First-principles data

1. LiB6C in Amm2, substitutional magnesium on the lithium site, 1 in 8: DFT-PBEsol (remark: doubtful) net spin moment of the cell 0.250 μB, largest spin moment on one atom 0.016 μB
2. LiSrBi in Pnma, substitutional barium on the strontium site, 1 in 8: r²SCAN+D3(BJ) substitution energy 0.05 eV
3. Rb in I4/mmm, (001) face, 5.3 Å film: DFT-PBEsol (remark: doubtful) density of states within about 0.2 eV of the Fermi level 1.260 states/eV per atom
4. Sc4PtCu2Ga in R-3m: DFT-PBEsol lowest optical phonon at the zone centre (negative if imaginary) 63.05 cm⁻¹
5. ordered In0.375Ga0.125Al0.5As in Pm, neutral arsenic-site vacancy (site 8 of 8), 32-atom cell, from the pure elements: DFT-HSE06 (remark: doubtful: it includes the strain energy of another functional's geometry) defect formation energy 3.42 eV
6. Ga3B2P3Sb2 in R3m, Al substituting for Ga (next to 3 P), 16.7% Al: DFT-r2SCAN lattice constant a 3.793 Å, lattice constant c 47.26 Å, mean distance from the doped site to its 3 nearest neighbours 2.345 Å, change in volume per atom 0.239 %
7. Cu2HgSiSe4 in Pmn21, substitutional zinc on the silicon site, 1 in 4: DFT-r2SCAN lattice constant a 8.031 Å, lattice constant b 6.836 Å, lattice constant c 6.605 Å, mean distance from the doped site to its 4 nearest neighbours 2.421 Å, change in volume per atom 0.603 %
8. Li2PtO3 in C2/m, (010) face, 4.5 Å film: HISS (remark: doubtful: the run may have ended in a false, metastable or unconverged electronic or spin state) work function 5.37 eV
9. KNa2PO3S in Cm: DFT-HSE06 lattice constant a 7.747 Å, lattice constant b 7.996 Å, lattice constant c 5.492 Å
10. TaV5Cr2 in I4/mmm: RPA@r²SCAN (remark: doubtful: it includes the strain energy of another functional's geometry) energy of mixing from V3Cr and Ta3Cr in the P4/mmm structure 10.64 meV/atom
11. In6AlP5Sb2 in P1, substitutional arsenic on the antimony site (site 1 of 2), 1 in 4: DFT (LDA) (remark: doubtful: it includes the strain energy of another functional's geometry) substitution energy -0.39 eV
12. Hf3Zr3TiN8 in R-3m, neutral titanium antisite on the hafnium site, 30-atom cell: DFT-PBEsol density of states within about 0.4 eV of the Fermi level 0.256 states/eV per atom
13. CaLa2RuO6 in P21/c: r²SCAN+D3(BJ)-ATM largest spin moment on one atom 1.305 μB
14. InAl9Sb10 in P1: DFT-r2SCAN lattice constant a 4.403 Å, lattice constant b 7.608 Å, lattice constant c 18.08 Å
15. FeNi2 in Cmcm, (001) surface, 3.5 Å film: HISS (remark: doubtful: the cells may be in different spin or electronic states, so their differences needn't come from the stated change) density of states within about 0.2 eV of the Fermi level 0.177 states/eV per atom, spin polarisation near the Fermi level 18.32 %, largest spin moment on one atom 3.446 μB
16. Cd5Hg3Te8 in P-4, neutral Cd vacancy (site 1 of 4), 32-atom cell: DFT-HSE06 computed widest gap near the Fermi level 0.986 eV, computed gap between filled and empty levels 0.000 eV
17. Mg3Sc3CuGe2 in P-62m: PET-OMAD-S (machine-learned potential) volume 18.6 Å³/atom
18. GaAsO4 in C2221, (110) face, 10.0 Å film: PBEsol+D3(BJ) computed smallest direct gap 3.108 eV
19. Ta6Nb5 in C2/m: DFT-r2SCAN density of states within about 0.4 eV of the Fermi level 1.300 states/eV per atom
20. ZrCuAl2 in P4/mmm: r²SCAN+SOC density of states within about 0.4 eV of the Fermi level 0.381 states/eV per atom
21. YSc2Sb3 in I4/mmm, (100) surface, 6.3 Å film: DFT-HSE06 (remark: doubtful: it includes the strain energy of another functional's geometry) surface energy 1.18 J/m2
22. RbK2SnSb3 in Cm, (010) face, 8.6 Å film: DFT-PBEsol ionization energy 3.36 eV
23. ZnAl2SnN4 in Pm, substitutional bismuth on the tin site, 1 in 4: DFT-r2SCAN net spin moment of the cell 1 μB, largest spin moment on one atom 0.312 μB
24. perovskite LaTiO3 in Pnma, substitutional bromine on the oxygen site (4-fold site), 1 in 24: BEEF-vdW density of states within about 0.4 eV of the Fermi level 0.614 states/eV per atom